{"compound": "Ta((CH3)3CN) adspecies on the Al-terminated (110) surface of Al3Ta", "method": "rev-vdW-DF2", "shortest Ta-Ta bond length at the adsorbate/surface interface [Å]": 2.60, "minimum bond length from adsorbed-species tantalum to surface aluminum [Å]": 2.72, "minimum bond length from adsorbed-species nitrogen to surface aluminum [Å]": 1.93, "C–C bond distance in the adsorbate [Å]": 1.54, "Ta-N bond length of the adsorbed species [Å]": 1.94, "C-N bond length of the adsorbed species [Å]": 1.47}